PBEsol gives CdGeTeO6 (P312, trigonal) (remark: without LO-TO splitting) a highest zone-center phonon frequency of 684 cm-1.
PET-OMat-S (machine-learned potential) predicts that a neutral hafnium-on-bismuth antisite defect (Hf_Bi) in HfBiCuS4 (Imma, orthorhombic) (28-atom cell, from the pure elements) has a formation energy of -3.47 eV.
r2SCAN gives the (010) surface of Sc6SbSe5 (C2/m) (5.8 Å film) a work function of 2.89 eV.
vdW-DF-C09 predicts that the (3 1 1) Cu3Au-type Ir3Ti surface (5.8 Å film) (remark: doubtful: it includes the strain energy of another functional's geometry) has a surface energy of 3.87 J/m2.